Computed values

* NiPd6In5 in Immm: r2SCAN meta-GGA density of states at the Fermi level 0.39 per eV per atom